Simulation summary

crystal & case & functional & remark & result \\
\hline
alpha-alumina & substitutional Bi impurity at the Al site, defect charge of 0 & r2SCAN & such values missed their lab check, which had only other elements & aluminum 2p initial-state core-level shift (CLS) in binding energy with respect to the pristine crystal, for the one atom with the lower value among 2 inequivalent types 3.0 Å from the center of the defect -0.03 eV; average initial-state Al 2p core-level shift (CLS, binding-energy scale) from pristine bulk for 3 atoms in the shell 3.0 Å from the defect center, higher in value of the shell's 2 environments 0.04 eV \\
w-aluminium nitride & silicon–vacancy defect pair (SiAl–VN), defect charge of 0 & r2SCAN & such values missed their lab check, which had only other elements & defect-induced change in the 2p binding energy of one aluminum atom 2.2 Å from the center of the defect (initial-state model, relative to the perfect crystal) 0.50 eV; initial-state Al 2p core-level binding-energy shift relative to the perfect crystal, averaged over 2 atoms 2.4 Å from the defect center 0.27 eV; initial-state Al 2p core-level binding-energy shift relative to the perfect crystal, averaged over 3 atoms 3.2 Å from the defect center 0.17 eV; defect-induced change in the 2p binding energy of one aluminum atom 4.0 Å from the center of the defect (initial-state model, relative to the perfect crystal) -0.10 eV \\